Simulation summary

Task: estimate the r2SCAN meta-GGA result for copper zinc iodide (Cu$_2$ZnI$_4$) [I$\bar{4}$2m].
Answer: lowest optical phonon at the zone centre (negative if imaginary) 50.88 cm⁻¹, mean electronic relative permittivity 5.009, long-wavelength refractive index (mean over directions) 2.238 and birefringence (extraordinary less ordinary index) 0.016

Q: What does SOGGA11 give for ZrSiC$_2$ [P3m1] (at 5 GPa)?
A: The lowest optical phonon at the zone centre (negative if imaginary) is 170.1 cm⁻¹.

Task: estimate the DFT-LDA result for YLiO2 [R-3m].
Answer: lowest optical phonon at the zone centre (negative if imaginary) 74.01 cm⁻¹

Task: estimate the HSE06 hybrid DFT result for Ni2AlGa [P4/mmm].
Answer: lowest optical phonon at the zone centre (negative if imaginary) 110.4 cm⁻¹

Q: What does DFT (PBEsol) give for Cu$_2$Ag$_2$Zn intermetallic [I4/mmm] (on the lattice of Pd2Ag2Zn)?
A: The lowest optical phonon at the zone centre (negative if imaginary) is 73.91 cm⁻¹.

Task: estimate the PET-OMAD-S (machine-learned potential) result for V10InGa [C2/m] (-2% biaxial strain in the (100) plane).
Answer: lowest optical phonon at the zone centre (negative if imaginary) 84.57 cm⁻¹

Q: What does PET-OMat-S (machine-learned potential) give for HfTiZn$_4$Al$_2$ intermetallic [P$\bar{6}$m2]?
A: The lowest optical phonon at the zone centre (negative if imaginary) is 80.12 cm⁻¹.

Task: estimate the HSE06 hybrid DFT result for MnPtAg intermetallic [I4mm].
Answer: lowest optical phonon at the zone centre (negative if imaginary) 116.7 cm⁻¹

Q: What does DFT (PBEsol) give for RhPt2Pd [P4/mmm]?
A: The lowest optical phonon at the zone centre (negative if imaginary) is 85.99 cm⁻¹.

Q: What does r2SCAN meta-GGA give for AlGa$_2$AsSb$_2$ [P3m1] (+2.25% uniaxial strain along [0001])?
A: The lowest optical phonon at the zone centre (negative if imaginary) is 48.72 cm⁻¹.

Q: What does DFT-LDA give for PbCaSO$_6$ [P312]?
A: The lowest optical phonon at the zone centre (negative if imaginary) is 54.46 cm⁻¹, the mean electronic relative permittivity is 4.368 and the long-wavelength refractive index (mean over directions) is 2.090.

Task: estimate the DFT (PBEsol) result for MnGa$_2$Al$_6$ intermetallic [P$\bar{6}$2m].
Answer: lowest optical phonon at the zone centre (negative if imaginary) 82.63 cm⁻¹

Q: What does DFT (PBEsol) give for YNi3Au2 [P6/mmm] (on the lattice of YNi3Cu2)?
A: The lowest optical phonon at the zone centre (negative if imaginary) is 16.14 cm⁻¹.

Task: estimate the SevenNet-0 (machine-learned potential) result for hexagonal CoMnGe.
Answer: lowest optical phonon at the zone centre (negative if imaginary) -85.03 cm⁻¹

Task: estimate the r2SCAN meta-GGA result for Sr2GeO4 [Fddd].
Answer: lowest optical phonon at the zone centre (negative if imaginary) 68.34 cm⁻¹, mean lattice thermal conductivity at 300 K 5.064 W/(m K) and mean lattice thermal conductivity at 300 K with a single isotope of each element 5.086 W/(m K)

Task: estimate the r2SCAN meta-GGA result for scandium indium sulfide (Sc$_3$InS$_6$) [R3].
Answer: lowest optical phonon at the zone centre (negative if imaginary) 91.36 cm⁻¹, mean electronic relative permittivity 7.552, long-wavelength refractive index (mean over directions) 2.748 and birefringence (extraordinary less ordinary index) 0.012